DFT results

* Zr₃AgZn₂ (space group P4/mmm, No. 123): MACE-MPA-0 (machine-learned potential) mean atomic volume 19.1 Å3/atom
* CrMn₂Si (space group Fm3̄m, No. 225): r2SCAN meta-GGA C44 150.8 GPa, Voigt-Reuss-Hill Poisson ratio ν_VRH 0.289, polycrystalline longitudinal elastic wave velocity v_l 8.050 km s⁻¹, aggregate shear-wave velocity V_S 4.385 km s⁻¹, Debye temperature from elastic wave velocities 661.4 K